First-principles data

crystal; functional; remark; result
a single Cu adatom at a close-packed step, with Ta in every second site of its edge, of Cu(100); transition-state theory on RPBE with PBEsol's prefactor; "the same calculation in r2SCAN+rVV10 missed its lab check on barriers; the added element's arrangement is assumed"; "adatom jump rate per path on the terrace at 25 °C 1400 s⁻¹; adatom jump rate per path on the terrace at 100 °C 110000 s⁻¹; adatom jump rate per path on the terrace at 250 °C 1.6e+07 s⁻¹; adatom jump rate per path on the terrace at 400 °C 2.5e+08 s⁻¹"
homoepitaxial Mo adatom at a close-packed step of Mo(110), Ru solute atoms sitting in every other site of the step edge; transition-state theory on PBEsol with r2SCAN+rVV10's prefactor; "the same calculation in r2SCAN+rVV10 missed its lab check on barriers; the added element's arrangement is assumed"; "adatom jump rate per path on the terrace at 25 °C 0.78 s⁻¹; adatom jump rate per path on the terrace at 100 °C 250 s⁻¹; adatom jump rate per path on the terrace at 250 °C 170000 s⁻¹; adatom jump rate per path on the terrace at 400 °C 6.6e+06 s⁻¹"
a single Cu adatom at an A step (with a square microfacet) of Ir(111); transition-state theory on PBEsol with r2SCAN+rVV10's prefactor; "the same calculation in r2SCAN+rVV10 missed its lab check on barriers; only a scale, as the barrier is under 3 kT"; adatom jump rate per path on the terrace at 400 °C 1.3e+11 s⁻¹